Task: estimate the ωB97X-D3(BJ) result for the product complex of the gas-phase ligand exchange TiHCpCl2 + AlH3 → TiH2CpCl + AlH2Cl (singlet).
Answer: distance between the Al and Cl atoms that become bonded in the reaction 2.12 Å and bond order (Mayer) of the Al–Cl bond formed on going from reactants to products 1.10

Task: estimate the r2SCAN result for Ta on Zr's site in amorphous Ni50Zr50 (mean over sites) (remark: not checked against measurements; a learned potential made the glass; only 2 sites gave a value).
Answer: ΔE$_{sub}$, reference: bulk Ta, bulk Zr 0.43 eV